DFT results

- zircon-type hafnium(IV) silicate, migration of the P interstitial, net charge +5: CCSD(T) embedded in RPA+ (remark: r2SCAN's barrier changed by -0.31 eV from the smaller supercell to the larger, so it may not be converged in the cell's size; In r2SCAN a form with the displaced host atom further from the guest, or the host further rearranged, lies up to 0.6 eV below the lowest compact form; r2SCAN's value in the smaller cell, where this and the later corrections are taken, differs from the larger cell's by 0.31 eV; this method missed its lab check) activation energy for migration along [0 0 1] 1.49 eV
- ordered Mg0.125Cd0.875O [P3m1, No. 156], In-for-Cd substitution, 1b site at fractional coordinates 1/3, 2/3, 0.49, optimal growth conditions for forming this defect: r2SCAN with HSE06 band edges (remark: Its formation energy is below zero at every Fermi level, so either the crystal takes up this defect in bulk, or a competing phase that would limit it isn't listed) midgap formation energy -1.60 eV
- zinc blende boron monoarsenide, migration of the Cl interstitial, singly negative: CCSD(T) embedded in RPA+ (remark: this method missed its lab check) migration energy barrier for 3D percolation 1.76 eV
- RhScSi2 [Pnma, No. 62], (101) surface, terminated by Sc over Si: r²SCAN surface energy 1.7 J/m²